At the DFT-PBEsol level, Mg₂GeSe₄ (#227) shows a lowest optical phonon at the zone centre (negative if imaginary) of 52.09 cm⁻¹. According to MACE-MPA-0 (machine-learned potential), BaAl₂ZrO₆ (#155) has a lowest optical phonon at the zone centre (negative if imaginary) of -249.5 cm⁻¹. At the MACE-MPA-0 (machine-learned potential) level, HfTa2CrC4 (C2/m) shows a lowest optical phonon at the zone centre (negative if imaginary) of 55.12 cm⁻¹. At the DFT-PBEsol level, zavaritskite (BiOF) shows a lowest optical phonon at the zone centre (negative if imaginary) of 68.63 cm⁻¹. At the PET-MAD-S 1.6 (machine-learned potential) level, RbAgC₂ (#131) shows a lowest optical phonon at the zone centre (negative if imaginary) of 26.81 cm⁻¹. At the MEAM (force field) level, V₁₁Co (#71) shows a lowest optical phonon at the zone centre (negative if imaginary) of 112.7 cm⁻¹. According to PET-MAD-S 1.6 (machine-learned potential), PbMgF₄ (#63) has a lowest optical phonon at the zone centre (negative if imaginary) of -84.76 cm⁻¹. According to rVV10, C₂₂H₁₈Cl₂N₂Pd (#2) has a lowest optical phonon at the zone centre (negative if imaginary) of 47.65 cm⁻¹.